* unsupported (001) nanosheet comprising 6 cationic layers of orthorhombic Pca21-HfO₂, polar axis along c, under +1.5% biaxial strain, 1 OH⁻ adsorbed on the positive surface and 1 H⁺ on the negative surface per 27 Å² cell: r²SCAN+rVV10 (remark: not checked against measurements) in-plane stress σ along the 5.09 Å cell vector (bulk reference at the same strain, + tensile, − compressive) 7.26 GPa, in-plane normal stress of the equally strained bulk transverse to the 5.09 Å lattice vector (positive in tension) 7.00 GPa, magnitude of the in-plane shearing stress parallel to the cell's 5.09 Å side in a bulk crystal under identical strain 0.02 GPa, surface stress component parallel to the 5.09 Å lattice vector (positive = tensile) 1.43 N/m, surface stress σs perpendicular to the 5.09 Å cell vector (negative if compressive) -0.52 N/m, surface shear stress magnitude along the 5.09 Å cell vector 2.62 N/m